Simulation summary

Formula; Symmetry; Theory; Result
Sc5Bi4Te; I4/m; r2SCAN+rVV10; "average QTAIM charge of Sc 1.55 e; average QTAIM charge of Bi -1.58 e; average QTAIM charge of Te -1.41 e"
C14H13AgClN5O4; P2_1/m; r2SCAN+rVV10; "average QTAIM charge of Ag 0.62 e; average QTAIM charge of C 0.31 e; average QTAIM charge of O -1.05 e; average QTAIM charge of N -1.11 e; average QTAIM charge of H 0.11 e; average QTAIM charge of Cl 3.27 e"
Y2ScAuO; P4/mmm; DFT (r2SCAN); "ε′(633 nm) 2.8; imaginary part of the relative permittivity at 633 nm 17"
La2Au4Ga3Al; P-4m2; DFT (r2SCAN); "number of 5d electrons per lanthanum atom in filled states 2.1; centre of gravity of the occupied La 5d states with respect to the Fermi energy -2.39 eV; number of 4f electrons per lanthanum atom in filled states 0.2; centre of gravity of the occupied La 4f states with respect to the Fermi energy -1.93 eV; number of 5d electrons per gold atom in filled states 9.5; centre of gravity of the occupied Au 5d states with respect to the Fermi energy -5.19 eV"
ordered Sr0.5Ca0.5Au2; P6/mmm; DFT (r2SCAN); "number of 5d electrons per gold atom in filled states 9.8; centre of gravity of the occupied Au 5d states with respect to the Fermi energy -4.46 eV"
La2Sb; P4/nmm; r2SCAN+rVV10; N(E_F) including spin-orbit coupling 0.61 per eV per atom
Cs6ZnF8; R-3; DFT (r2SCAN); mean atomic volume 23.5 Å^3/atom
ZnCr2F12; P-1; r2SCAN+U+rVV10; "mean-field critical temperature 11 K; Weiss temperature 11 K; magnon energy bandwidth 11 meV; magnon stiffness constant D 6.4 meV Å²; exchange stiffness 0.03 pJ/m"
Tl3OsCl7; Cm; r2SCAN+rVV10; "closest Os–Cl contact distance 2.33 Å; closest Tl–Cl contact distance 2.77 Å"
Ba2Pd5Au5; Pmmm; DFT (r2SCAN); "ε′(633 nm) 2.4; imaginary part of the relative permittivity at 633 nm 20"
SrMg2Sn2; P21/m; DFT (r2SCAN); worst-axis resistivity scaling figure of merit ρ_0 × λ 388 ×10⁻¹⁶ Ω m²
Ba2Pd4AuGa3; P-4m2; DFT (r2SCAN); "number of 4s electrons per gallium atom in filled states 1.4; centre of gravity of the occupied Ga 4s states with respect to the Fermi energy -6.26 eV; number of 4p electrons per gallium atom in filled states 2.2; centre of gravity of the occupied Ga 4p states with respect to the Fermi energy -2.64 eV"